Calculated properties

formula	symmetry	case	functional	remark	mean electron effective mass [electron masses]
SrGa$_{2}$As$_{2}$	P2$_{1}$/c, #14	-	GLLB-SC	-	0.36
CuBiO$_{2}$	P3m1, #156	external pressure of 16 GPa	DFT-PBE	doubtful	0.53
Sc$_{2}$InGa$_{2}$N$_{5}$	R-3m, #166	same cell size and shape as Sc$_{2}$InAl$_{2}$N$_{5}$	DFT-PBE	-	0.46
ordered In$_{0.75}$Ga$_{0.25}$Se	P3m1, #156	[1-100] axis strained uniaxially by -0.75%	PBE+D3(BJ)	-	0.08
ordered Ge$_{0.5}$Si$_{0.5}$O$_{2}$	Imm2, #44	external pressure of 2.5 GPa	DFT-r2SCAN	-	0.60
ordered W$_{0.75}$Mo$_{0.25}$S$_{2}$	Imm2, #44	-	PBE+D3(BJ)	doubtful	0.55
NaRb3H4	Pmmm	-1% uniaxial strain along [010]	DFT-PBE	-	0.49
K2BaSi4	Ima2	-	r²SCAN+D4	-	0.72